tetragonal BiFeO4 (bismuth iron oxide) (space group I4_1md); r2SCAN+U+rVV10; mean atomic volume 12.0 Å^3/atom
triclinic Na23Nb8O32 (sodium niobium oxide) (space group P1); r2SCAN; shear modulus of elasticity 44 GPa; Young's modulus E 109 GPa
orthorhombic Mg2TlSn2As5 (magnesium thallium tin arsenide) (space group C222_1), (100) surface; r2SCAN+rVV10; surface formation energy 0.44 J/m^2
rhombohedral ScTiO3 (scandium titanium oxide) (space group R-3); r2SCAN+U; ρ_calc 4.17 g/cm^3; formation energy with respect to competing phases 33 meV atom⁻¹